Crystal; Case; Method; Remark; Average position of the lowest majority-spin V d state in the conduction band above E_VBM [eV]; Lower edge of the lowest majority-spin V d band in the conduction band relative to the VBM [eV]; Upper band edge of the lowest majority-channel V d state in the conduction band relative to the VBM [eV]; Fractional occupation of the lowest-energy majority-spin V d level in the CB [%]; Share on V of the lowest majority-spin V d level in the conduction band [%]
V-doped ZnO (P63mc, 1.39% of Zn sites substituted, 5.9×10²⁰ cm⁻³); neutral dopants in a periodic supercell, undoped r2SCAN lattice parameters, without SOC; DFT-r2SCAN; not checked against measurements; 1.32; 1.32; 1.32; 100; 81
SiGe:V (F-43m, N_V = 7.3×10²⁰ cm⁻³, 3.12% of Ge sites); ordered alloy, neutral dopants in a periodic supercell, undoped r2SCAN lattice parameters, without SOC; HSE06 on r²SCAN geometries; not checked against measurements; 1.29; 1.29; 1.29; 0.0; 53